Task: estimate the GGA-PBEsol result for PtAgSn6 (R-3, rhombohedral).
Answer: lowest zone-center optical phonon frequency (negative if imaginary) 32.82 1/cm

Task: estimate the GGA-PBEsol result for Cr2NiAu (P4/mmm, tetragonal) (+2.4% uniaxial deformation along [110], cell otherwise fixed).
Answer: magnetic moment 0.0 μB/atom

Q: What does HSE give for ordered ScGa2Al0.5In0.5O6 (C2, monoclinic) (uniaxial strain ε = -1% along [100])?
A: The calculated direct band gap is 4.576 eV.

Task: estimate the LDA result for Ag3CuRu2 (Amm2, orthorhombic) ((001) biaxial strain, ε = +1.5%).
Answer: magnetic moment 0.1 μB/atom

Q: What does rev-vdW-DF2 give for V2Se3SH2 (Cm) (remark: doubtful)?
A: The electron effective mass is 0.87 m0.

Q: What does PET-OMat-S (machine-learned potential) give for MnNi2Pd2Cu3 (P4mm)?
A: The formation enthalpy is -0.1 eV atom⁻¹.

Q: What does r²SCAN give for Ti5Sn3 (P6_3/mcm, hexagonal)?
A: The average DOS within approximately ±0.4 eV of the Fermi level is 0.843 states/eV per atom.

Q: What does r2SCAN+SOC give for InAl2P2Sb (Cm)?
A: The formation enthalpy is -0.5 eV atom⁻¹.